DFT results

Ti4Si3GeTe4 (space group I-42m) by DFT-LDA (remark: doubtful: it includes the strain energy of another functional's geometry) -> energy of formation -0.69 eV/atom
NbAu (space group P4/mmm) by PET-OMat-S (machine-learned potential) -> energy of formation -0.13 eV/atom
Ag2CdGeSe2S2 (space group C2) by r2SCAN+D3(BJ) (remark: doubtful: it includes the strain energy of another functional's geometry) -> energy of formation -0.40 eV/atom
Ti3MoGa2 (space group P4/mmm) by r2SCAN meta-GGA -> energy of formation -0.44 eV/atom
HfZr2Pt3Ni3Zn3 (space group Imm2) by r2SCAN+rVV10 -> energy of formation -0.66 eV/atom
HfGe3S2Se6 (space group Pm) by optB88-vdW -> energy of formation -0.48 eV/atom
Pt7Cu (space group Fm-3m) by OFR2 -> energy of formation -0.07 eV/atom
NaCoF6 (space group R-3) by r2SCAN meta-GGA -> energy of formation -2.00 eV/atom
Nb3C2P (space group P63/mmc) by PET-MAD-S 1.6 (machine-learned potential) -> energy of formation -0.82 eV/atom
Ta4GeP3 (space group C2) by DFT-LDA (remark: doubtful: it includes the strain energy of another functional's geometry) -> energy of formation -0.77 eV/atom
Cd2Al2SiGeN6 (space group P1) by WC (remark: doubtful: it includes the strain energy of another functional's geometry) -> energy of formation -0.74 eV/atom
Al4N3As (space group Pmm2) by HSE06 hybrid DFT (remark: doubtful: it includes the strain energy of another functional's geometry) -> energy of formation -1.00 eV/atom
Ag3PSe4 (space group P-43m) by WC -> energy of formation -0.01 eV/atom
BaTiAs2 (space group P63/mmc) by PET-OMat-S (machine-learned potential) -> energy of formation -0.86 eV/atom
NiAsS4 (space group C2/m) by r2SCAN+rVV10 -> energy of formation -0.24 eV/atom
NaBaZr2O6 (space group P4/mmm) by r2SCAN meta-GGA -> energy of formation -3.06 eV/atom